Crystal  Space group  Case  Functional  Remark  Result
non-crystalline In–Ga–Zn oxide with [In]:[Ga]:[Zn] = 4:1:1  -  O atom (bonded to 3 In and 1 Zn; 3.54 Å from the defect) at interstitial H (charge +1; as a hydroxyl; nearest metals In at 2.6 Å, In at 2.7 Å, In at 2.7 Å, In at 3.0 Å and In at 3.1 Å)  r2SCAN  such values missed their lab check; a learned potential made the glass  quadrupole coupling C_Q of ¹⁷O 1.99 MHz; field-gradient asymmetry η 0.43
dissociative electron attachment to gas-phase SbH₂(NiPr₂) yielding H⁻ and SbH(NiPr₂)  -  -  ωB97M-V//ωB97X-D3(BJ)  not checked against measurements  thermochemical threshold energy at 0 K 1.83 eV
the reaction Ni(iPr-dad)* → Ni* + iPr-dad* on Al-terminated Ni2Al3(10-11)  -  iPr-dad: 1,4-diisopropyl-1,4-diazabutadiene  harmonic transition-state theory on optB88-vdW//rev-vdW-DF2  the same calculation in rev-vdW-DF2 missed its lab check on barriers; the surface itself rearranges; the barrier may be far too high, as the top wasn't joined to the reactant; no saddle, as the path falls straight to the products  log10 of the backward rate constant in s⁻¹ (300 °C, per site at unit coverages) 7.6
N on O's site near the interface of amorphous SiO2 on amorphous InGaZnO4  -  0.3 Å into the amorphous SiO2 from interface 1, at a site bonded to 1 In + 1 Si + 1 Zn, Fermi level at the VBM of amorphous InGaZnO4, against N2 molecules and O2 molecules  HISS  one site in one model; includes a wider rearrangement of the stack; not checked against measurements  formation energy (charge +1) 2.51 eV
wurtzite GaN doped with 33.3% Lu on the cation sites  -  (0001) film, +2% biaxial strain, Ga₃₂Lu₁₆N₄₈ SQS cell, homogeneous polarization switching via the h-BN-like structure  PBEsol  the same calculation in r2SCAN+rVV10 missed its lab check; real films switch at far lower fields  intrinsic coercive field from the path's steepest slope (forward) 20.4 MV/cm; intrinsic coercive field from the path's steepest slope (backward) 20.5 MV/cm
CoAl  Pm3̄m  (110) cleavage, cleavage across an interplanar gap of 1.99 Å, exposing Co and Al atoms on each side  r2SCAN  -  density of broken bonds 71.1 per nm²; longitudinal elastic stiffness along the plane's normal 402 GPa
the intermediate in the aqueous cleavage of the Si-O bond of Si(CH3)2(OH)-OSi(OH)3 (a cluster model of a low-k organosilicate) by HF with HCl  -  3 further explicit waters, etchant at 1 mol/L, its parts already together, associative path; at this point: adduct  B3LYP-D4/C-PCM  -  Si-O distance (bond to the leaving group) 1.661 Å; Si-F distance (new bond) 1.792 Å; angle between the new bond and the bond to the leaving group 92 degrees
H₃PO₄-mediated Si–O bond scission in the SiO₂ model cluster Si(OSiH₃)F₂-OSiH₃ in water  -  associative pathway, 3 additional explicit waters, etchant concentration 1 mol/L  LC-ωPBE-D3(BJ)/SMD//B3LYP-D4  this method missed its lab check  Gibbs energy of the first intermediate relative to the separated reactants (adduct, 25 °C) 26.3 kJ/mol; Gibbs energy of the second transition state relative to the separated reactants (H transfer, 25 °C) 46.7 kJ/mol; Gibbs energy of the second intermediate relative to the separated reactants (adduct, 25 °C) 48.1 kJ/mol; Gibbs energy of the third intermediate relative to the separated reactants (adduct, 25 °C) 54.1 kJ/mol
amorphous In-Zn oxide (In:Zn = 5:1)  -  O atom (bonded to 3 In and 1 Zn; 3.12 Å from the defect) at an O vacancy (charge 0; the missing O was bonded to 4 In; nearest metals In at 1.9 Å, In at 2.3 Å, In at 2.5 Å, In at 2.7 Å and Zn at 3.1 Å)  r2SCAN  not checked against measurements; a learned potential made the glass; it may ionize in a larger cell; with the core hole its sign may differ  initial-state O 1s binding-energy shift (relative to its element's mean in the defect-free film) 0.28 eV; initial-state O 1s binding-energy shift (relative to the same atom without the defect) 0.12 eV
wurtzite Al₀.₇₅Sc₀.₂₅N co-doped with Zn (8.33% of cation sites) and Hf (8.33% of cation sites)  -  stress-free, one Al₂₈Sc₁₂Hf₄Zn₄N₄₈ SQS, homogeneous ferroelectric reversal along the path through the layered-hexagonal nonpolar reference  r2SCAN+rVV10  -  mean travel of the anions relative to the cations 1.050 Å; effective charge of an anion over its travel -3.02 e
non-crystalline In-Ga oxide of metal composition In:Ga = 1:2  -  In atom (bonded to 5 O at 2.08 to 2.33 Å), defect-free, melt-quenched sample 7  HSE06 on r2SCAN geometries  such values missed their lab check, which had only other elements; a learned potential made the glass  quadrupole coupling C_Q of ¹¹⁵In 329 MHz
layered hexagonal phase of GaN containing zinc at 16.7% and silicon at 16.7% of the cation sites, constrained to stay flat  -  Ga₃₂Zn₈Si₈N₄₈ SQS supercell, one configuration, coherent with wurtzite (0001) at 0% biaxial strain  r2SCAN+rVV10  the same calculation in HSE06 missed its lab check  calculated band gap (counting any defect levels) 1.86 eV
diffusion of the pair of substitutional B and a vacancy on Si sites along the (211) twin boundary in C11b MoSi2  -  -  PBEsol  not checked against measurements; may depend on the cell's width  migration barrier (along [1-20]) 1.74 eV; migration barrier (along [21-5]) 1.74 eV; migration barrier in the easiest direction minus the bulk's 1.12 eV
interstitial Sn atom in amorphous hydrogenated silicon carbonitride, a-SiCN:H, containing 21 at.% H  -  most stable site in each amorphous cell, cell-averaged  HSE06 on r2SCAN geometries  not checked against measurements; the glass is a bond-switching model; the guest binds to a flaw of the glass in some cells  transition level above valence band (+2/0) 1.55 eV
thermal-mode ALD of Ti₅Si₃, step 1 TiCl₄, step 2 Si₂Cl₆, step 3 H₂, on the Ti₅Si₃(0001) growth surface with both Si and Ti in the terminating layer  -  doses: 10 Pa for 2 s then 100 Pa for 10 s then 100 Pa for 10 s, with 5 s purges  a mean-field microkinetic model on rev-vdW-DF2 (worse than guessing on published processes)  this model missed its lab check; some by-products' volatility is assumed; no growth of Ti5Si3; that may be false, as this functional puts deposition too far uphill  net Si growth per cycle (200 °C) -0.030 atoms/nm²; net Ti growth per cycle (200 °C) -0.050 atoms/nm²
hydrogen-terminated 4H-SiC(0001) with one Si-H bond per top-layer Si atom  -  etch step (*C)3Si• + SF4(g) → (*C)3SiF + SF3(g) (the dangling bond taking F from SF4), A_cell = 0.98 nm²  rev-vdW-DF2//r2SCAN+rVV10  r2SCAN+rVV10 missed its lab check on barriers; on the hexagonally stacked one of this polytype's two terraces; semilocal DFT tends to lower or remove radicals' barriers  activation barrier (from the adsorbed state) 0.36 eV; transition-state energy (relative to the separated reactants) 0.01 eV; reverse barrier (from the adsorbed products) 2.70 eV; overall barrier (largest rise from any state to a later one, desorption included) 0.36 eV